Simulation summary

With r2SCAN+rVV10, we obtain for NaLiCN₂ [P4/nmm] a computed smallest direct gap of 3.64 eV.

With DFT-r2SCAN, we obtain for a neutral Al monovacancy in grossite (CaAl₄O₇) a change in net spin moment caused by a single vacancy of 1 μB.

Calculations on a (010)-oriented surface of TiNbGaGe₃ [C2] with DFT-r2SCAN yield a surface energy γ of 1.51 J/m².

Calculations on Co8Rh [I4/mmm] with DFT-r2SCAN yield a net spin moment of 1.77 Bohr magnetons per atom.

Calculations on the (10-1) surface of α-Mg2V2O7 [P21/c] with DFT-r2SCAN yield a surface energy γ of 0.70 J/m².

With r2SCAN+rVV10, we obtain for RbK₃AcBi₃S₈ [R32] (spin-unpolarized) an average volume per atom of 28.4 A^3/atom.

With DFT-r2SCAN, we obtain for Hf₃Os₂Au₂ [P4/mmm] an average volume per atom of 17.5 A^3/atom.

Calculations on Ba₂Pt₃O₈ [C2/m] with DFT-r2SCAN yield an average volume per atom of 15.3 A^3/atom.

With r2SCAN+rVV10, we obtain for a neutral Ag monovacancy in Ag₂InGaTe₂Se₂ [C2] a change in net spin moment caused by a single vacancy of 0.00 μB.

With DFT-r2SCAN, we obtain for Hf₂Zr₄Ru₇Ag₂ [I4/mmm] an average volume per atom of 17.0 A^3/atom.

With DFT-r2SCAN, we obtain for Zr3N4 [Pnma] a ΔHf of -1.81 eV per atom.

Calculations on Ru₄Pt₂Ga₇ [I4/mmm] with DFT-r2SCAN yield a crystal density of 11.75 g/cc, a signed distance to the hull of all other phases (positive above) of 59 meV/atom, a crystal binding energy relative to isolated atoms of 4.78 eV per atom and a N(EF) of 0.28 per eV per atom.

With HSE06+D3, we obtain for N₂H₈ThW₆S₂₀Br₁₄ [P-1] a computed smallest direct gap of 2.96 eV, a computed E_gap with SO coupling of 2.89 eV, a crystal density of 4.61 g/cc and a signed distance to the hull of all other phases (positive above) of 94 meV/atom.

Calculations on a (010)-oriented surface of NbCuAlSi [Pmmm] with DFT-r2SCAN yield a surface energy γ of 1.38 J/m².

Calculations on CsAuSiS₃ [C2/m] with r2SCAN+rVV10 yield an average volume per atom of 28.0 A^3/atom.

With DFT-r2SCAN, we obtain for CsKIn₂F₆ [Pc] a ΔHf of -2.74 eV per atom.